Calculated properties

r²SCAN run on Fe5Co3 (I4/mmm) finished: permittivity at 633 nm (ε1) = -0.53, permittivity at 633 nm (ε2) = 20
r²SCAN run on trigonal Al₂Zn₂ScLa (P-3m1) finished: permittivity at 633 nm (ε1) = 0.56, permittivity at 633 nm (ε2) = 21